First-principles data

Task: estimate the ωB97X-D3(BJ) result for gaseous SeOCl2⁻ (doublet, anion of: dichlorooxoselenium).
Answer: zero-point energy 0.117 eV

Q: What does ωB97X-D3(BJ) give for gaseous InF⁺ (doublet, cation of: indium monofluoride)?
A: The zero-point energy is 0.038 eV and the harmonic wavenumber is 608 cm-1.

Task: estimate the ωB97X-D3(BJ) result for gaseous LaMeCl2⁺ (doublet, cation of: dichloro(methyl)lanthanum).
Answer: zero-point energy 0.938 eV, lowest harmonic wavenumber 25 cm-1 and highest harmonic wavenumber 3272 cm-1

Task: estimate the ωB97X-D3(BJ) result for gaseous AsF3 (name: arsenic trifluoride).
Answer: zero-point energy 0.188 eV